[DFT (r2SCAN)] Zn-doped Ge (Fd-3m, 3.12 at.% substitutional Zn, 1.4×10²¹ cm⁻³), neutral dopants in a periodic supercell, undoped r2SCAN lattice parameters, without SOC, CBM taken at L (remark: not checked against measurements): conduction band energy at the Γ point with respect to the CBM in the pristine host = -0.061 eV, Δ(E_Γ − E_c) of the Γ conduction valley on doping = 0.038 eV, position of the conduction band's Δ minimum (k = 0.81 ΓX) with respect to E_c before doping = 0.346 eV, doped-minus-undoped energy of the conduction valley at fraction 0.81 along Γ–X, each referenced to its own band edge = -0.025 eV